Computed values

orthorhombic Cd2Hg2SSe3 (Amm2) | HSE06 | reciprocal of the direction-averaged inverse hole effective mass 0.179 m₀ | ΔH_mix relative to Cd4SSe3 (Amm2) and Hg4SSe3 (Amm2) -0.105 meV atom⁻¹
orthorhombic BaSrCa6Se8 (Imm2) | SOGGA | reciprocal of the direction-averaged inverse hole effective mass 0.402 m₀ | ΔH_mix relative to BaCa3Se4 (Imma) and SrCa3Se4 (Imma) 3.760 meV atom⁻¹